* gaseous SiHMe2Cl⁻, doublet, anion of: chlorodimethylsilane: ωB97X-D3(BJ) (remark: the ion is at best metastable) sum of Hirshfeld atomic spin populations within each CH3 ligand 0.05, Hirshfeld spin density on Cl 0.16